Task: estimate the HSE06 (relaxed in HSE06) result for self-trapped holes (a peroxide at charge +2) in amorphous InGaZnO4 of low density (5.53 g/cm³) (on atoms within a few Å of an O site at the top of the valence band, originally bonded to Ga at 1.84 Å, Zn at 1.87 Å, Zn at 1.91 Å) (remark: a learned potential made the glass; not checked against measurements, and a related check on crystals missed; one site in one model; the glass itself moved as HSE06 relaxed it).
Answer: charge-state transition level (+2/0) under the CBM 1.72 eV, charge-state transition level (+2/+1) under the CBM 1.49 eV, charge-state transition level (+1/0) under the CBM 1.95 eV, charge-state transition level (+2/0) referenced to the VBM 1.06 eV, charge-state transition level (+2/+1) referenced to the VBM 1.29 eV and charge-state transition level (+1/0) referenced to the VBM 0.82 eV